First-principles data

Within rev-vdW-DF2//r2SCAN+rVV10, the etch step *OH + *OH → *O + H2O(g) (H2O forming from OH and a neighbouring OH; once the site has reacted with 2 HBr) on pristine (10-10) facet of hexagonal wurtzite ZnO (simulation box with 1.34 nm² in-plane area) (remark: not checked against measurements; includes a rearrangement after desorption) is found to have a desorption energy of the gaseous product of 0.89 eV.
Within r2SCAN+rVV10//rev-vdW-DF2, W(CH3)* on CH-precovered Si-terminated t-WSi2(112) (4.8 CH per nm²) (slab area 1.24 × 10⁻¹⁴ cm² per cell) (remark: the same calculation in rev-vdW-DF2 missed its lab check on clean surfaces; the surface itself rearranges) is found to have a formation energy (against W(s), CH4(g) and H2(g)) of 0.86 eV and a change in adsorption energy from the clean surface (positive if weaker) of -0.10 eV.
Within transition-state theory on r2SCAN+rVV10, the reaction Ga(CH3)2* → GaCH3* + CH3* (decomposition of an adsorbed fragment; the group's CH3 moves to a surface Ga atom that is bonded to its site, and its Ga atom bonds to a surface Ga atom that is bonded to its site) at two bonded surface atoms (Ga-CH3 and P-Ga(CH3)2) on GaP(110), otherwise clean (simulation box cross-sectional area: 1.25 nm2) (remark: this method missed its lab check on barriers) is found to have a log10 of the rate constant of crossing the barrier in s⁻¹ (400 °C) of 8.2, a log10 of the rate constant of crossing the barrier in s⁻¹ (550 °C) of 9.0 and a log10 of the rate constant of crossing the barrier in s⁻¹ (700 °C) of 9.5.
A Ge atom (bonded to 1 Si at 2.42 Å and 2 Ge at 2.48 to 2.53 Å; 2.0 Å from the defect's centre; 1.8 Å into the Si0.5Ge0.5 from the interface) at a Si vacancy (charge -2; 0.7 Å into the Si0.5Ge0.5 from the interface) in a stack of coherent Si0.5Ge0.5/Si(001) heterostructure with Si0.5Ge0.5 strained to the substrate was studied in PBEsol ΔSCF on HSE06 geometries (remark: atoms' shifts narrowly missed their lab check; one small model of the interface), where its final-state (screening) part of the Ge 2p shift (relative to the mean line inside the Si0.5Ge0.5 without the defect) equals -0.10 eV.
Within r2SCAN ΔSCF on HSE06+D3(BJ) geometries, an O atom (bonded to 3 Hf at 2.03 to 2.18 Å; 2.7 Å from the defect's centre; 6.3 Å into the amorphous HfO2 from the other interface) at interstitial H (charge -1; 6.6 Å into the amorphous HfO2 from the interface) in a stack of 1L WSe2 covered by amorphous HfO2 (remark: atoms' shifts narrowly missed their lab check; one small model of the interface; includes a wider rearrangement of the stack) is found to have a core-level O 1s binding-energy shift (relative to the mean line inside the amorphous HfO2 without the defect) of -0.10 eV.
Within DFT (PBEsol), the band of the antisymmetric deformation of CH3 bonded to N (12 modes per cell) at the reacting site after the step O-H* + Hf(NMe2)4 → O-Hf(NMe2)3* + HNMe2 on AlN(10-10) with OH and H coadsorbed one per site on all first-layer Al and N atoms respectively (computational cell 0.9 nm² in area) (remark: not checked against measurements; the product may have lower forms) is found to have an infrared intensity (per cell, field normal to the surface) of 13 km/mol.
Within RPBE ΔSCF on r2SCAN+rVV10 geometries, an O atom (in Cl2MoO; bonded to Mo, and to Si and Co of the surface) of reacted MoOCl4 (split into Cl2MoO (on Co and Si), Cl (on Si) and Cl (on Co and Si)) on (111)-oriented CoSi2 with a bare surface ending in the atomic planes Si, Co, Si (adsorption density 0.91 nm⁻²) (remark: its lab check passed, but had no case like this; other products may be lower) is found to have a core-level O 1s binding energy (from the Fermi level, calibrated to one measured line) of 530.53 eV.
Re diffusion by exchange with a vacancy in TaN (P-62m) (on the Ta sublattice, in a pair with one Ta vacancy) was studied in DFT (r2SCAN) (remark: not checked against measurements; activation energies built on it missed their lab check), where its migration barrier (along [001]) equals 4.06 eV, its upper bound on the migration barrier (within the (001) plane) equals 5.47 eV, its upper bound on the migration barrier (in all three dimensions) equals 6.02 eV and its top of the highest hop in which the guest moves (above the lowest guest-vacancy pair) equals 3.03 eV.